[r2SCAN+rVV10] Sn8Se7S in P1: computed VBM–CBM gap = 0.76 eV
[HSE06] Ti5Mo in Cmmm: computed VBM–CBM gap = 0.00 eV
[HSE06] Ba2Cu2O3, (100)-oriented film, ~13 Å thick, indexed on the ordered crystal's axes, outermost Ba replaced by Pb: computed VBM–CBM gap = 1.98 eV
[HSE06] MgY2Te4 in C2/m, (110) facet, film thickness 12.2 Å: computed VBM–CBM gap = 2.03 eV
[HSE12s] TaWMo2 in Immm, (100) facet, film thickness 11.1 Å: computed VBM–CBM gap = 0.00 eV
[HISS] ScSe2 in C2/m, (001) facet, film thickness 20.9 Å: computed VBM–CBM gap = 1.70 eV
[HSE06] ScIrAl2, (001)-oriented film, ca. 14 Å thick, in the ordered crystal's own setting: computed VBM–CBM gap = 0.00 eV
[HSE06] Ti2ZnAl in P4/mmm, (110) facet, film thickness 3.9 Å: computed VBM–CBM gap = 0.00 eV